formula; case; theory; remark; result
bare Ru(0001); "surface Ru atom (bonded to H and 9 Ru; level with the adsorbate-free surface's top heavy atom; one of 6 alike) beside the adsorbed product of the step SiH3* → SiH2* + H* (earlier: SiH4 dissociates at its bond to H), coverage 0.99 per nm²"; r2SCAN on r2SCAN+rVV10 geometries; the product may have lower forms; "Bader charge on Ru in the ground state 0.02 e; Bader charge of Ru with the core hole (hole charge included) -0.26 e"
amorphous GaZnO_x (Ga/Zn = 1/2); O atom (bonded to 1 Ga and 3 Zn at 1.89 to 2.06 Å), defect-free quenched configuration #1; r2SCAN with semicore states; "such values missed their lab check; a learned potential made the glass"; electric quadrupole coupling constant C_Q of the O-17 nucleus -2.44 MHz
hydrogenated amorphous silicon carbonitride (SiCN:H) with 39% H (modelled as Si36N22C28H54); reaction Si-C + HCl → Si-Cl + H-C of one molecule with one Si-C bond, lowest found in a search over such bonds; PBE0-D3(BJ) on r2SCAN+rVV10 geometries; "the same calculation in r2SCAN+rVV10 missed its lab check on reaction energies; the glass is a bond-switching model"; reaction energy relative to the gas-phase molecule and the pristine glass (negative = exothermic) -2.12 eV
polar Pca2₁ phase of ZrO2 with 6.25 cat.% Sr and compensating vacancies on 3.12% of O sites; (001) thin film under +2% biaxial strain, one quasirandom Zr30Sr2O62 supercell; PBEsol; not checked against measurements; "a-axis lattice parameter 5.384 angstrom; cell length b 5.158 angstrom; c-axis lattice parameter 5.060 angstrom"